First-principles data

| compound | space group | case | method | remark | result |
|---|---|---|---|---|---|
| Hf₅Ge₃ | P6₃/mcm, no. 193 | - | DFT (r2SCAN) | - | plasma energy ħω_p along a 2.6 eV; ħω_p,c 3.9 eV |
| FeAg₂F₅ | Immm, no. 71 | - | r²SCAN+U | - | specific heat capacity at constant volume cV (T = 298 K) 0.482 kJ/(kg K) |
| Mg3MnO4 | Pmmm | at 600 K | r²SCAN+U | - | median mean free path of heat-carrying phonons 24 nm; thermal-conductivity-weighted median phonon group velocity 5.1 km/s; median lifetime of heat-carrying phonons 4.6 ps |
| Li₁₂Na₃RbSi₄O₁₆ | I4/m, no. 87 | - | DFT (r2SCAN) | - | energy above hull (E_hull) 0.0 meV per atom; atomization energy per atom 4.93 eV per atom; density 2.72 g/cm³ |
| AlTa₃C₂ MAX phase | - | conduction electrons | r²SCAN + spin-orbit coupling | The undoped crystal's own electrons and holes change the coefficient by 10 μV/K or more up to 10²⁰ per cm³ at 300 K, up to 10²¹ at 600 K and up to 10²¹ at 900 K, and the second set's often at heavier doping and lower temperature too. Those values hang on the overlap, and on giving electrons and holes the same relaxation time. r2SCAN can close a real gap. HSE06 gives these bands no gap | Seebeck coefficient S at T = 600 K and doping concentration 1e+18 cm⁻³ -15 μV K⁻¹; Seebeck coefficient S at T = 600 K and doping concentration 1e+19 cm⁻³ -16 μV K⁻¹; Seebeck coefficient S at T = 600 K and doping concentration 1e+20 cm⁻³ -30 μV K⁻¹; Seebeck coefficient S at T = 600 K and doping concentration 1e+21 cm⁻³ -66 μV K⁻¹ |
| WH | P63/mmc | - | r²SCAN + spin-orbit coupling | The undoped crystal's own electrons and holes change the coefficient by 10 μV/K or more up to 10²¹ per cm³ at 300 K, up to 10²¹ at 600 K and up to 10²¹ at 900 K, and the second set's often at heavier doping and lower temperature too. Those values hang on the overlap, and on giving electrons and holes the same relaxation time. r2SCAN can close a real gap | ni at 300 K 4.9e+21 per cm³; ni at 600 K 5.1e+21 per cm³; ni at 900 K 5.4e+21 per cm³ |
| K2LiAlH6 | R-3m | - | DFT (r2SCAN) | - | strongest IR peak position 773 cm^-1; intensity of the strongest IR band 3267 km/mol; total infrared intensity 14979 km/mol; highest polar LO phonon frequency 1449 cm^-1 |
| BaH2 | Pnma | at 300 K | DFT (r2SCAN) | - | upper cut-off frequency enclosing 50% of the integrated spectral thermal conductivity κ(ω) 58 cm^-1; upper cut-off frequency enclosing 90% of the integrated spectral thermal conductivity κ(ω) 96 cm^-1 |